DFT results

formula & space group & case & method & remark & result & expt. \\
\hline
dibarium germanate & Fddd & - & SevenNet-l3i5 (machine-learned potential) & - & bulk modulus B$_{0}$ 67 GPa & - \\
Ag2SrCdCl6 & R3 & - & DD-r2SCANH & - & calculated E$_{g}$^dir 5.264 eV & - \\
epsilon-Bi2O3 & Pccn & +3% biaxial strain in the (100) plane & DFT (LDA) & - & calculated E$_{g}$ 2.04 eV & Bi2O3 (phase not stated): band gap 2.8 eV (n-type) \\
BaBi$_{2}$O$_{6}$ & P-31m & - & PET-OMAD-S (machine-learned potential) & - & elastic stiffness constant C$_{44}$ 24.56 GPa; VRH Poisson's ratio 0.335; longitudinal sound velocity v$_{l}$ (polycrystalline) 3.887 km/s; polycrystalline transverse sound velocity 1.935 km/s; elastic Debye temperature θ$_{D}$ 249.4 K & - \\
Sb2Se2Te & R-3m & at 1.5 GPa & HSE06+D3(BJ) & - & calculated E$_{g}$^dir 0.577 eV & - \\
PbGe$_{2}$Si$_{5}$ & P3m1 & - & SCAN & - & calculated E$_{g}$ 0.00 eV & - \\
Li2TlPO4 & I-42m & -1.5% uniaxial strain along [100], other dimensions held & DFT-HSE06 & - & calculated E$_{g}$^dir 4.506 eV; strain energy 0.811 meV/atom; uniaxial normal stress (compression negative) -1.410 GPa & - \\
Na$_{2}$CdSiSe$_{4}$ & I-42m & - & DFT-HSE06 & - & calculated E$_{g}$ 2.77 eV & - \\
Be$_{2}$Cd$_{2}$SeTe$_{3}$ & Fmm2 & - & DFT-PBEsol & - & E$_{form}$ -0.37 eV/atom & - \\
elemental nitrogen & Cmcm & +3% axial strain in the [010] direction & vdW-DF-cx & - & volume 18.1 Å³ per atom & - \\
Mg$_{4}$CdSSe$_{4}$ & Imm2 & - & PET-OMAD-S (machine-learned potential) & without LO-TO splitting & highest Γ-point phonon frequency 342 1/cm & - \\
CsKSe & R-3m & - & DFT (LDA) & - & calculated E$_{g}$ 1.66 eV & - \\
Ga$_{4}$AsPSb$_{2}$ & I-4 & - & B3LYP & - & volume 26.2 Å³ per atom & - \\
Cd3Hg2Se4Te & Cm & - & vdW-DF & doubtful: it includes the strain energy of another functional's geometry & E$_{form}$ -0.43 eV/atom & - \\
InGa$_{3}$As$_{4}$ & Amm2 & - & MS-B86bl & doubtful: it includes the strain energy of another functional's geometry & E$_{form}$ -0.29 eV/atom & - \\
Hf2Ta2CN2 & Imm2 & - & DFT-HSE06 & - & frequency of the lowest Γ-point optical mode (negative values denote imaginary frequencies) 119.7 1/cm & - \\
TiGe$_{3}$C$_{4}$ & R3m & - & AM05 & - & volume 12.3 Å³ per atom & - \\
β-mercury(II) sulfide & F-43m & +1.2% shear, axes [110] and [001] & DFT-PBEsol & - & ⟨d$_{NN}$⟩ 2.549 Å; shortest Hg–neighbor distance in the first coordination shell 2.549 Å; longest Hg–neighbour distance in the first coordination sphere 2.551 Å & - \\
Ba$_{3}$La$_{4}$O$_{9}$ & R32 & - & r2SCAN+D4 & doubtful: it includes the strain energy of another functional's geometry & E$_{form}$ -3.34 eV/atom & - \\
Ga$_{4}$SnSb$_{2}$Se & I-42m & - & DFT-PBEsol & - & volume 27.6 Å³ per atom & - \\
NbIrZn & P-62m & - & DFT (LDA) & doubtful: it includes the strain energy of another functional's geometry & E$_{form}$ -0.40 eV/atom & - \\
Pb2MgSSe2 & Imm2 & -0.75% uniaxial strain along [100] & DFT-HSE06 & - & calculated E$_{g}$ 0.92 eV & - \\
VTaP2 & Pmc21 & - & PET-MAD-S 1.6 (machine-learned potential) & - & volume 14.7 Å³ per atom & - \\
CaS3 & P-421m & - & DFT-PBEsol & - & volume 19.3 Å³ per atom & - \\
In$_{2}$Al$_{2}$As$_{3}$Sb & R3m & +3% axial strain in the [1-100] direction & DFT-PBEsol & - & strain energy 5.006 meV/atom; uniaxial normal stress (compression negative) 2.122 GPa & - \\
BaCaH2O2At2 & Cm & - & DFT-r2SCAN & - & m$_{h}$* (harmonic average over directions) 0.934 m_0; highest zone-center phonon frequency of the computed cell 3759 1/cm; E$_{mix}$ (ref. CaHOAt and BaHOAt, both C2/m) 14.55 meV/atom & - \\
Co2MnSb & Fm-3m & on the lattice of Co2MnGa & DFT-r2SCAN & - & D(E) averaged from about 0.2 eV below to about 0.2 eV above E$_{F}$ 0.161 states/eV per atom; Fermi-surface average of v$_{F}$ 9.482 10⁵ m/s; spin polarization P close to the Fermi level 100 %; largest local spin magnetic moment μ$_{spin}$ 3.497 μ_B & - \\
RbAgF$_{5}$ & C2/m & - & DFT-PBEsol & without LO-TO splitting & highest Γ-point phonon frequency 601 1/cm & - \\
HfTeH$_{2}$ & R3m & - & rev-vdW-DF2 & - & frequency of the lowest Γ-point optical mode (negative values denote imaginary frequencies) 120.2 1/cm & - \\
Cu2AgZn & Pm & - & DFT (LDA) & - & D(E) averaged from about 0.2 eV below to about 0.2 eV above E$_{F}$ 0.256 states/eV per atom & - \\
LuBrI$_{2}$ & P2$_{1}$/m & - & DFT-HSE06 & - & calculated E$_{g}$^dir 3.590 eV & - \\
Sc4SSe3Te2 & R3m & - & r2SCAN+D3(BJ) & - & volume 25.4 Å³ per atom & - \\